Calculated properties

With r2SCAN, we obtain for SnTiHf2O8 (#71) an electron band mass of 0.84 m_0.

With PBEsol, we obtain for HfZr3O8 (Amm2) an electron band mass of 0.79 m_0.

Calculations on an atomically thin sheet of BiSbTe3 (#160) (2 layers) with LDA yield an electron band mass of 0.08 m_0.

Calculations on SnTi2SiO8 (#119) with PBEsol yield an electron band mass of 1.15 m_0.

Calculations on a sheet of In5GaTe2Se4 with PBEsol yield an electron band mass of 0.17 m_0.

Calculations on As4S3Se3 (Cm) with LDA (remark: doubtful) yield an electron band mass of 0.16 m_0.

With PBEsol, we obtain for Hg2Zn3S5 (R3m) an electron band mass of 0.07 m_0.

Calculations on ZnCdMg2TeSO2 (#6) with r2SCAN (remark: doubtful: the gap is so narrow that the bands may be inverted) yield an electron band mass of 0.21 m_0.

Calculations on an atomically thin sheet of dibismuth tritelluride (#166) (3 layers) with PBE+D3(BJ) yield an electron band mass of 0.08 m_0.

Calculations on a sheet of Sn3Ge5S3Se5 (Pm) (1 layer) with LDA yield an electron band mass of 0.22 m_0.

Calculations on CaMg7O2F12 (Pm) with LDA (remark: doubtful: the cell isn't fully relaxed) yield an electron band mass of 0.47 m_0.

With r2SCAN, we obtain for InGaS2 (P63mc) an electron band mass of 0.19 m_0.